Formula	Symmetry	Method	Result
cubic WV2	Fd-3m	PBE	incompressibility 233 GPa
orthorhombic RhCo11	Pmm2	PBEsol	longest Rh–X distance (X = first-shell neighbor) 2.524 Å